{"compound": "the product complex of the gas-phase ligand exchange HfH2Cl2 + SiH4 → HfH3Cl + SiH3Cl", "system": "singlet", "method": "PBE0-D3(BJ)//ωB97X-D3(BJ)", "remark": "not checked against measurements", "enthalpy at 298 K with respect to the infinitely separated reactants [kJ/mol]": 87.5}
{"compound": "intermediate species in the vapor-phase ligand exchange of NbHF4 with BH3 producing NbH2F3 and BH2F", "system": "singlet, with both the old and the new bonds", "method": "PW6B95-D3(BJ)//ωB97X-D3(BJ)", "remark": "not checked against measurements", "enthalpy at 298 K with respect to the infinitely separated reactants [kJ/mol]": -75.2}